Simulation summary

rearranged form of bare monoclinic HfO2(001), then modified (added HCl: 11.4 per nm²), recoil ejection of H2O from the surface, one run with H2O recoiling as a unit at an initial 1.796 eV along the outward normal, bound to the surface by 1 O–Hf bond, its O starting 2.31 Å below the uppermost atom, 1.06 nm² supercell at 0 K | r2SCAN molecular dynamics (remark: may be off, as the trajectory didn't conserve energy well) | normal kinetic energy of H2O at 161.8 fs: 0.12 eV